TiTa4 (space group No. 166) was studied in HSE06, where its N(E) within ~0.2 eV of EF equals 1.066 states/eV per atom.
Within r2SCAN+rVV10, Ba2Ag3P (space group No. 25) is found to have a N(E) within ~0.2 eV of EF of 0.406 states/eV per atom.
Within HSE06, ordered Rb0.5Na0.5Br (space group No. 129) is found to have a theoretical bandgap of 4.70 eV.
Within r2SCAN+rVV10+SOC, HfTiMoCu (space group No. 44) is found to have a theoretical bandgap of 0.00 eV.